- CdZn3Se3Te (R3m): HISS (remark: without LO-TO splitting) top optical phonon 202 cm⁻¹
- Ti-Nb-Ru-Al compound TiNb2Ru5Al2 (P4/mmm): MACE-MPA-0 (machine-learned potential) (remark: without LO-TO splitting) top optical phonon 347 cm⁻¹
- Zr-Pd compound ZrPd3 (Pm-3m): HSE (remark: without LO-TO splitting) top optical phonon 198 cm⁻¹
- RbMgTlF4 (I4mm), -2.4% biaxial strain in the (001) plane: GGA-PBEsol (remark: without LO-TO splitting) top optical phonon 510 cm⁻¹
- Rb6OTe2 (P-3m1): PBEsol+D4 (remark: without LO-TO splitting) top optical phonon 264 cm⁻¹
- gallium niobium oxide (GaNbO4) (C2/m), +3% biaxial strain in the (010) plane: HSE (remark: without LO-TO splitting) top optical phonon 895 cm⁻¹
- Mg-Pd-Co compound MgPd3Co2 (P-3m1): r²SCAN (remark: without LO-TO splitting) top optical phonon 309 cm⁻¹
- Mg-Y-Au-Ag compound MgYAuAg (F-43m): r²SCAN (remark: without LO-TO splitting) top optical phonon 209 cm⁻¹
- GaB2P3 (Imm2): LDA (remark: without LO-TO splitting) top optical phonon 754 cm⁻¹
- In2TiF6 (C2/m), +4.5% shear strain between [001] and [010]: r²SCAN (remark: doubtful: it relaxed to a cell whose proportions differ from the given one's by over 8%; without LO-TO splitting) top optical phonon 595 cm⁻¹
- AuAlSe2O8 (C2/m): r²SCAN (remark: without LO-TO splitting) top optical phonon 963 cm⁻¹
- La4Pd2Zn2BC (I4/mmm): GGA-PBEsol (remark: without LO-TO splitting) top optical phonon 804 cm⁻¹